DFT results

With RPBE//rev-vdW-DF2, we obtain for CH3C on Al-terminated theta-CuAl2(001) (1.46 nm² cell) (remark: not checked against measurements; the surface itself rearranges; lies above a mixture of thinner and denser layers in rev-vdW-DF2) a mean formation energy per adsorbate at 4.1 per nm², against CH4(g) and H2(g) of 1.97 eV and a mean formation energy per adsorbate at 6.2 per nm², against CH4(g) and H2(g) of 2.19 eV.
With optB88-vdW//rev-vdW-DF2, we obtain for an adlayer of OH on Si/Ti-terminated C54-TiSi2(131) (axes a < b < c) (1.11 nm² cell) (remark: not checked against measurements) a mean formation energy per adsorbate at 0.9 per nm², against H2O(g) and H2(g) of -1.61 eV, a mean formation energy per adsorbate at 2.7 per nm², against H2O(g) and H2(g) of -1.60 eV, a mean formation energy per adsorbate at 5.4 per nm², against H2O(g) and H2(g) of -1.34 eV, a mean formation energy per adsorbate at 8.1 per nm², against H2O(g) and H2(g) of -1.24 eV and a mean formation energy per adsorbate at 10.9 per nm², against H2O(g) and H2(g) of -1.12 eV.